With transition-state theory on optB88-vdW//r2SCAN+rVV10, we obtain for tetrakis(tert-butoxo)hafnium adsorbed on hydroxylated (-111) surface of monoclinic ZrO<sub>2</sub>, with 4.5 bridging OH groups per nm² (1.33 nm² supercell, gas pressure 10 Pa) (remark: not checked against measurements; includes a rearrangement of the surface) a log10(equilibrium coverage) of the molecularly adsorbed species at 250 °C, as a fraction of sites and with reactions neglected of 0.0.

Calculations on (benzene)(1,3-cyclohexadiene)ruthenium adsorbed on amorphous Ta2O5 with 4.7 OH per nm² (1.27 nm² cell, gas at 10 Pa) with transition-state theory on HSE06-D3(BJ)//r2SCAN+rVV10 (remark: not checked against measurements; one patch of a glass that a learned potential made; the slab has a lower form) yield a log10(equilibrium coverage) of the molecularly adsorbed species at 250 °C, as a fraction of sites and with reactions neglected of -0.9.

Calculations on H2 adsorbed on a-Al<sub>2</sub>O<sub>3</sub> substrate with 7.2 OH per nm² after the Ru(PhEt)(Et-chd) precursor has reacted with a surface O-H group to give bound O-Ru(PhEt)(Et-chd·H) (1.11 nm² supercell, gas pressure 10 Pa) with transition-state theory on optB88-vdW//r2SCAN+rVV10 (remark: not checked against measurements; one patch of a glass that a learned potential made; the slab has a lower form) yield a log10(equilibrium coverage) of the molecularly adsorbed species at 250 °C, as a fraction of sites and with reactions neglected of -7.0.

Calculations on HfCl4 adsorbed on clean TiSi<sub>2</sub>(001) with the C54 structure (1.57 nm² supercell, gas pressure 10 Pa) with transition-state theory on rev-vdW-DF2//r2SCAN+rVV10 (remark: not checked against measurements; the slab has a lower form) yield a log10(equilibrium coverage) of the molecularly adsorbed species at 250 °C, as a fraction of sites and with reactions neglected of 0.0.

Calculations on dichlorobis(cyclopentadienyl)hafnium adsorbed on a full inhibitor layer of acetylacetone (enol) (bound by Hacac + OH* → C5H7O2* + H2O; 3.3 per nm²), less one molecule per cell, on amorphous HfO<sub>2</sub> surface bearing 6.7 OH groups per nm² (1.19 nm² supercell, gas pressure 10 Pa) with transition-state theory on r2SCAN+rVV10 (remark: not checked against measurements; one patch of a glass that a learned potential made; with estimated vibrations) yield a log10(equilibrium coverage) of the molecularly adsorbed species at 250 °C, as a fraction of sites and with reactions neglected of -8.1.

With transition-state theory on r2SCAN+rVV10, we obtain for tetrakis(dimethylamido)hafnium adsorbed on a full inhibitor layer of bis(dimethylamino)dimethylsilane (bound by SiMe2(NMe2)2 → SiC4H12N* + C2H6N*; 1.3 per nm²) on bare W(110) surface (1.48 nm² supercell, gas pressure 10 Pa) (remark: not checked against measurements; with estimated vibrations) a log10(equilibrium coverage) of the molecularly adsorbed species at 250 °C, as a fraction of sites and with reactions neglected of -8.6.

Calculations on bis(2,4-dimethylpentadienyl)ruthenium adsorbed on a full inhibitor layer of bis(dimethylamino)dimethylsilane (bound by SiMe2(NMe2)2 + H* → SiC4H12N* + C2H7N; 2.1 per nm²), less one molecule per cell, on amorphous SiO<sub>2</sub> surface bearing 4.1 OH groups per nm² (1.45 nm² supercell, gas pressure 10 Pa) with transition-state theory on HSE06-D3(BJ)//r2SCAN+rVV10 (remark: not checked against measurements; one patch of a glass that a learned potential made; the reference layer relaxed to a lower form; the slab has a lower form; with estimated vibrations) yield a log10(equilibrium coverage) of the molecularly adsorbed species at 250 °C, as a fraction of sites and with reactions neglected of -7.6.

With transition-state theory on rev-vdW-DF2//r2SCAN+rVV10, we obtain for bis(ethylcyclopentadienyl)ruthenium adsorbed on a full inhibitor layer of acetylacetone (enol) (bound by Hacac → C5H7O2* + ½ H2; 3.4 per nm²) on bare TiN(100) surface (1.78 nm² supercell, gas pressure 10 Pa) (remark: not checked against measurements; its electronic state is in doubt; with estimated vibrations) a log10(equilibrium coverage) of the molecularly adsorbed species at 250 °C, as a fraction of sites and with reactions neglected of -10.1.